At the HSE06 level, Cu₄Sn₇S₁₆ (space group R3m) shows a cell volume per atom of 21 A^3/atom. According to r2SCAN, Na₄AlTiSi₂O₈(PO₄) (space group Cc) has a cell volume per atom of 11 A^3/atom. According to HSE06, Ca3Mo2O7 (space group Cmc21) has a cell volume per atom of 13 A^3/atom. According to r2SCAN+rVV10, Mg₅Hf₃ (space group P6̄m2) has a cell volume per atom of 22 A^3/atom.